Computed values

* amorphous InGaO_x (In/Ga = 1/5), Ga atom (bonded to 4 O; 3.84 Å from the defect) at an O vacancy (charge +2; the missing O was bonded to 1 In and 2 Ga; nearest metals Ga at 2.1 Å, Ga at 2.4 Å, In at 2.5 Å, Ga at 3.6 Å and Ga at 3.6 Å): r²SCAN (remark: such values missed their lab check; a learned potential made the glass; includes a lasting rearrangement of the glass; the sign means little, as η is near 1) quadrupole coupling C_Q of ⁷¹Ga -15.5 MHz, field-gradient asymmetry η 0.94
* amorphous GaZnO_x (Ga/Zn = 5/1), Ga atom (with a share of the trapped electrons; neighbours O at 1.90, 1.91, 1.97 and 2.34 Å; nearest metal Ga at 2.65 Å; 1.53 Å from the defect) at an O vacancy (charge 0; the missing O was bonded to 3 Ga; nearest metals Ga at 1.5 Å, Ga at 1.6 Å, Ga at 2.2 Å, Ga at 3.1 Å and Zn at 3.5 Å): LAK on r2SCAN geometries (remark: such values missed their lab check; a learned potential made the glass) quadrupole coupling C_Q of ⁷¹Ga 20.2 MHz, field-gradient asymmetry η 0.51
* amorphous InGaO_x (In/Ga = 1/2), Ga atom (bonded to 6 O; 3.65 Å from the defect) at interstitial H (charge -1; as a hydroxyl; nearest metals Ga at 2.4 Å, Ga at 2.6 Å, In at 2.6 Å, Ga at 2.7 Å and In at 3.0 Å): HSE06 on r2SCAN geometries (remark: such values missed their lab check; a learned potential made the glass; metals trap two of the electrons, and in HSE06 such forms are almost never as stable as charge +1; the sign means little, as η is near 1) quadrupole coupling C_Q of ⁷¹Ga 8.4 MHz
* amorphous GaZnO_x (Ga/Zn = 2/1), Ga atom (bonded to 4 O; 3.85 Å from the defect) at an O vacancy (charge 0; the missing O was bonded to 3 Ga; nearest metals Ga at 1.3 Å, Ga at 1.8 Å, Ga at 2.9 Å, Zn at 3.4 Å and Ga at 3.5 Å): HSE06 on r2SCAN geometries (remark: such values missed their lab check; a learned potential made the glass; includes a lasting rearrangement of the glass) quadrupole coupling C_Q of ⁷¹Ga 22.0 MHz